a-SiO₂ terminated by OH at an areal density of 4.1 nm⁻², band of the O-H stretch of hydrogen-bonded OH bonded to Si (the higher in wavenumber of 2 such; one mode per cell) at the reacting site before the step O-H* + SiH3(NiPr2) → O-SiH3* + HNiPr2, 1.5 nm² cell
functional: r2SCAN+rVV10
remark: such values missed their lab check in r2SCAN+rVV10; one small patch, and a learned potential made the glass
harmonic wavenumber: 3607 cm-1
harmonic wavenumber with D in place of H: 2625 cm-1

pristine Si(001)(2×1), band of the symmetric C-H stretch of CH3 bonded to Si (one mode per cell) at the reacting site after the step SiH3CH3(g) → SiH2CH3* + H* (at the two atoms of one dimer (bare Si and bare Si)), 2.4 nm² cell
functional: rev-vdW-DF2
remark: the product may have lower forms
harmonic wavenumber: 2938 cm-1

hydroxylated α-Al2O3(0001), with 15.3 bridging OH per nm², band of the Mo-O stretch of O bonded to Al and Mo (mixed with the bend of OH bonded to Mo; one mode per cell) at the reacting site after the step O-MoF5* + H2O → O-MoF4(OH)* + HF (earlier: MoF6 binds at O-H and loses F as HF), 1.4 nm² cell
functional: rev-vdW-DF2
remark: such values missed their lab check in r2SCAN+rVV10; the product may have lower forms
harmonic wavenumber: 857 cm-1

β-Si₃N₄(0001) functionalized with NH₂ at 6.0/nm² and NH at 6.0/nm², band of the symmetric Si-Cl stretch of Cl bonded to Si (mixed with the skeletal bend at Si bonded to C, two Cl and N; one mode per cell) at the reacting site after the step N-H* + Si(nPr)Cl3 → N-Si(nPr)Cl2* + HCl, 1.5 nm² cell
functional: r2SCAN+rVV10
remark: such values missed their lab check in r2SCAN+rVV10; the product may have lower forms; less sure, as it couples to atoms that were held
harmonic wavenumber: 485 cm-1
harmonic wavenumber with D in place of H: 464 cm-1

hydroxylated (1̄11)-oriented monoclinic HfO₂ surface with 2.3 × 10¹⁴ terminal OH, 2.3 × 10¹⁴ bridging OH and 2.3 × 10¹⁴ H₂O per cm², band of the bend of OH bonded to two Hf (mixed with the wag of OH2 bonded to Hf; bend of OH bonded to Hf; the lower in wavenumber of 2 such; 5 modes per cell), 1.3 nm² cell
functional: rev-vdW-DF2
remark: such values missed their lab check in r2SCAN+rVV10
harmonic wavenumber (intensity-weighted mean): 761 cm-1